{"compound": "Sr2Pd", "space_group": "I4/mmm", "method": "DFT-HSE06", "remark": "without LO-TO splitting", "maximum zone-center phonon frequency (no LO-TO splitting) [cm⁻¹]": 132}
{"compound": "Mg2SeTe", "space_group": "P4/mmm", "method": "DFT-PBEsol", "remark": "without LO-TO splitting", "maximum zone-center phonon frequency (no LO-TO splitting) [cm⁻¹]": 244}
{"compound": "In3AlAs3Sb", "space_group": "R3m", "method": "DFT-PBEsol", "remark": "without LO-TO splitting", "maximum zone-center phonon frequency (no LO-TO splitting) [cm⁻¹]": 299}
{"compound": "Ti2AgNiAl2", "space_group": "P-6m2", "method": "EAM (force field)", "remark": "without LO-TO splitting", "maximum zone-center phonon frequency (no LO-TO splitting) [cm⁻¹]": 292}
{"compound": "tetragonal AlFeMnMo", "space_group": "P4mm, No. 99", "system": "biaxially strained by +3.6% in the (100) plane", "method": "DFT-r2SCAN", "remark": "without LO-TO splitting", "maximum zone-center phonon frequency (no LO-TO splitting) [cm⁻¹]": 341}
{"compound": "monoclinic ordered Cd0.5Zn0.5Se0.75Te0.25", "space_group": "C2, No. 5", "method": "DFT-r2SCAN", "remark": "without LO-TO splitting", "maximum zone-center phonon frequency (no LO-TO splitting) [cm⁻¹]": 207}
{"compound": "LiSb3O4Cl2", "space_group": "Amm2", "system": "+2% biaxial strain in the (100) plane", "method": "MACE-MPA-0 (machine-learned potential)", "remark": "without LO-TO splitting", "maximum zone-center phonon frequency (no LO-TO splitting) [cm⁻¹]": 550}
{"compound": "trigonal BiHMgRa", "space_group": "P3m1, No. 156", "method": "DFT-r2SCAN", "remark": "without LO-TO splitting", "maximum zone-center phonon frequency (no LO-TO splitting) [cm⁻¹]": 1066}